| Crystal | Symmetry | Case | Theory | Remark | Result |
|---|---|---|---|---|---|
| diamond cubic Si | Fd-3m | Ti at a substitutional site (Ti_Si), at the chemical-potential limit giving the lowest formation energy, Δμ(Ti) = -1.66 eV, Δμ(Si) = 0 eV (elemental references) | r2SCAN with HSE06 band edges | not checked against measurements | formation energy with Fermi level at valence band top (charge +2) 4.44 eV; formation energy with Fermi level at valence band top (charge 0) 3.76 eV; formation energy with Fermi level at valence band top (charge -1) 5.39 eV; formation energy with Fermi level at valence band top (charge -2) 6.89 eV; formation energy with Fermi level in mid gap 3.76 eV |
| rhombohedral LaAlO3 | - | interstitial Cu atom (Cu_i), at the lowest point of the migration energy curve | HSE06 | rough, as the host's stress is far from linear; a rival form or path lies close; not checked against measurements | relaxation volume (charge +1, Fermi level at the valence band top) 15.0 Å³; relaxation volume (charge +1, Fermi level at the conduction band bottom) 13.6 Å³ |